First-principles data

Crystal	Space group	Theory	Remark	Calculated band gap [eV]
Cr$_3$SeI$_6$Br	P3m1	HSE06	-	1.41
Cs2CeAcSe4	P2/m	HSE06	-	3.04
CdAsSe$_2$Cl	C2/m	HSE06	-	1.54
cesium praseodymium dysprosium sulfide (Cs$_4$Pr$_3$DyS$_8$)	R$\bar{3}$m	HSE06	4f levels left out	2.97
thallium scandium iodide (TlScI$_4$)	C2/m	r2SCAN+rVV10	-	1.35
barium nickel zirconium nitride (BaNiZr$_2$N$_4$)	Cmcm	r2SCAN	-	0.00
lanthanum platinum oxide (LaPtO$_3$)	C2/m	HSE06	-	2.47
Ba4Sb2O	I4mm	HSE06	-	1.17
C$_{17}$H$_{12}$ClNO$_5$	P$\bar{1}$	r2SCAN+rVV10	-	2.91
Rb2TiF6	P63mc	HSE06	-	7.26
calcium uranium zirconium phosphide (Ca$_3$UZr$_2$P$_6$)	C2/m	HSE06	-	0.00
C$_{12}$H$_9$FOS$_2$	P2$_1$	r2SCAN+rVV10	-	2.43
Mg2VO4	I41/amd	GW (G0W0@HSE06)	-	3.39
iron titanium oxide (Fe$_9$Ti$_3$O$_{16}$)	P$\bar{1}$	HSE06	-	1.51
Pd3Se4	R-3m	HSE06	-	0.00
La-Rh-Pd-Sn compound LaRhPdSn	P$\bar{3}$m1	HSE06	-	0.00
strontium scandium antimonide (Sr$_3$ScSb$_3$)	P2$_1$/c	HSE06	-	1.75
sodium vanadium iodide (NaVI$_4$)	P$\bar{1}$	HSE06	-	1.38
C$_{17}$H$_{18}$N$_4$S	P$\bar{1}$	HSE06	-	3.22
Zr-V-Ir compound Zr$_2$V$_3$Ir	R$\bar{3}$m	r2SCAN	-	0.00
TeSe$_2$	R$\bar{3}$m	r2SCAN+rVV10	-	0.23
rubidium plutonium tin iodide (RbPuSnI$_6$)	P312	HSE06	-	2.44
sodium thallium indium iodide (Na$_2$TlIn$_3$I$_6$)	C2/m	r2SCAN+rVV10	-	2.01
Sm-Cu-Sn compound SmCuSn	P6$_3$/mmc	HSE06	4f levels left out	0.00
lanthanum plutonium sulfide (LaPu$_4$S$_5$)	C2/m	HSE06	-	0.00
Cs2KGaP2	Ibam, #72	HSE06	-	1.81
barium palladium iridium oxide (Ba$_2$PdIrO$_6$)	C2/m	HSE06	-	1.67
cesium rubidium magnesium bromide (Cs$_2$RbMgBr$_5$)	Immm	HSE06	-	4.91
SrPd2Zn3	Cmcm	r2SCAN	-	0.00
lithium bismuth sulfide (Li$_3$BiS$_3$)	R$\bar{3}$	HSE06	-	3.16
rubidium potassium cobalt fluoride (Rb$_2$KCo$_2$F$_7$)	Imm2	HSE06	-	5.11
Cs3K2CuP2	R-3m	HSE06	-	2.10